{"compound": "rutile SnO2", "space_group": "P42/mnm", "system": "Cd on Sn's site, charge -1, spin 1/2, about C2h symmetry, nucleus: Sn with 6 O at 2.04 to 2.07 Å, 2.04 Å from the atom with the most spin, mean of 2 alike", "method": "r2SCAN on HSE06 geometries", "remark": "the isotropic part lacks core polarization", "a_iso(¹¹⁹Sn) [MHz]": 131, "¹¹⁹Sn dipolar hyperfine coupling T (A∥ = a_iso + 2T) [MHz]": -2.05}
{"compound": "YF3 in its bulk form", "space_group": "Pnma", "system": "etch reaction YF3(s) + 3 HCOOH(g) → Y(HCOO)3(g) + 3 HF(g)", "method": "r2SCAN+rVV10", "overall energy of reaction per atom etched [eV]": 4.19}
{"compound": "LiF surface with (100) orientation", "system": "ligand transfer F* + NbCl5 → Cl* + NbFCl4, which hands Cl to a top Li atom (originally bonded to 5 F), 1.18 nm² cell", "method": "HSE06-D3(BJ)//r2SCAN+rVV10", "remark": "r2SCAN+rVV10 missed its lab check on barriers; a higher saddle may lie on the way; a lower path may exist", "activation energy E_a, referenced to the adsorbed state [eV]": 0.83, "energy of the TS referenced to the separated reactants [eV]": -0.75, "reverse activation barrier relative to the adsorbed products [eV]": 0.62, "overall energy barrier, desorption included (largest energy rise from any state to any later state) [eV]": 1.54}
{"compound": "reactant complex of the gas-phase ligand exchange MoO2(acac)2 + SiH2Cl2 → MoO2(acac)Cl + SiH2ClOC(CH3)(CHC(CH3)(O))", "system": "singlet; acac: acetylacetonate", "method": "ωB97X-D3(BJ)", "Si-O internuclear distance for the bond formed in going from reactants to products [Å]": 3.58, "Mayer bond index of the Si-O bond that the reaction creates": 0.00}
{"compound": "non-crystalline In2O3", "system": "O atom (bonded to 3 In; to 4 In without the defect; 2.04 Å from the defect) at interstitial H (charge -1; as a hydroxyl; nearest metals In at 2.5 Å, In at 2.6 Å, In at 2.6 Å, In at 2.7 Å and In at 3.0 Å)", "method": "r2SCAN meta-GGA", "remark": "not checked against measurements; a learned potential made the glass; it may ionize in a larger cell; metals trap two of the electrons, and in HSE06 such forms are almost never as stable as charge +1; includes a lasting rearrangement of the glass; without the cell's charged background, about 0.2 eV higher per unit of positive charge; with the core hole its sign may differ", "initial-state chemical shift of the O 1s binding energy from its mean in the defect-free film [eV]": 0.10, "initial-state O 1s core-level binding energy shift relative to the same atom in the defect-free structure [eV]": 0.17}
{"compound": "amorphous InGaZnO4 of low density (4.75 g/cm³)", "system": "In atom (bonded to 5 O; 3.28 Å from the defect) at an O vacancy holding one H (charge -1; as H on metal; the missing O was bonded to 3 In; nearest metals In at 1.7 Å, In at 1.7 Å, In at 2.2 Å, Zn at 3.1 Å and Zn at 3.3 Å)", "method": "LAK on r2SCAN geometries", "remark": "such values missed their lab check, which had only other elements; a learned potential made the glass; it may ionize in a larger cell; metals trap two of the electrons, and in HSE06 such forms are almost never as stable as charge +1", "C_Q(¹¹⁵In) [MHz]": -179}
{"compound": "HfZrO4", "space_group": "Pc", "system": "Cr on Hf's site, net spin 2 μB at charge 0 and 3 μB at charge -1", "method": "HISS + one-dimensional multiphonon theory with HSE06 coupling", "remark": "the host also self-traps holes; near or past the s-wave limit, so it only shows fast capture; depends on where the coupling is taken; such values missed their lab check badly, and real capture can be far faster", "σ_p (direct multiphonon, 300 K, q = -1) [cm²]": 1.7e-14}
{"compound": "amorphous indium gallium zinc oxide with an atomic ratio of In:Ga:Zn = 4:1:1", "system": "In atom (with a share of the trapped electrons; neighbours O at 2.05, 2.18 and 2.24 Å; nearest metal In at 2.69 Å; 2.12 Å from the defect) at an O vacancy holding one H (charge -1; as H on metal; the missing O was bonded to 4 In; nearest metals In at 1.8 Å, In at 2.1 Å, In at 2.5 Å, In at 2.5 Å and Ga at 3.4 Å)", "method": "r2SCAN meta-GGA", "remark": "a learned potential made the glass; it may ionize in a larger cell; metals trap two of the electrons, and in HSE06 such forms are almost never as stable as charge +1", "defect-induced increase in the s-electron population of the atom's sphere": 0.23}